Simulation summary

r2SCAN with HSE06's shift gives amorphous As33Sb28Se23S16 (remark: a learned potential made the glass) a refractive index at 1550 nm of 3.453.

r2SCAN with HSE06's shift predicts that non-crystalline Ge₃₄Se₄₁Te₂₅ (remark: a learned potential made the glass) has a refractive index at 1550 nm of 3.212.

r2SCAN with HSE06's shift predicts that non-crystalline Ge₂₄S₃₀Se₄₆ (remark: a learned potential made the glass) has a refractive index at 1550 nm of 2.265.

r2SCAN with HSE06's shift gives non-crystalline As₁₀Ge₉Se₈₁ (remark: a learned potential made the glass) a refractive index at 1550 nm of 2.644.

r2SCAN with HSE06's shift gives non-crystalline Ge₃₈S₄₃Sb₁₉ (remark: a learned potential made the glass) a refractive index at 1550 nm of 3.724.

r2SCAN with HSE06's shift gives non-crystalline As₂₀Ge₃₅Se₄₅ (remark: a learned potential made the glass) a refractive index at 1550 nm of 3.275.

r2SCAN with HSE06's shift predicts that non-crystalline Ge₅₀Sb₁₁Se₃₉ (remark: a learned potential made the glass) has a refractive index at 1550 nm of 4.162.

r2SCAN with HSE06's shift predicts that non-crystalline Ge₄₆Se₅₄ (remark: a learned potential made the glass) has a refractive index at 1550 nm of 3.219.

r2SCAN with HSE06's shift predicts that non-crystalline Sb₃₅Se₆₅ (remark: a learned potential made the glass) has a refractive index at 1550 nm of 3.274.

r2SCAN with HSE06's shift gives amorphous Sb6Se73S21 (remark: a learned potential made the glass) a refractive index at 1550 nm of 2.642.

r2SCAN with HSE06's shift predicts that non-crystalline Ge₀.₅Se₀.₂S₀.₃ (remark: a learned potential made the glass) has a refractive index at 1550 nm of 3.241.

r2SCAN with HSE06's shift gives non-crystalline Ge₃₀S₃₇Sb₃₃ (remark: a learned potential made the glass) a refractive index at 1550 nm of 4.018.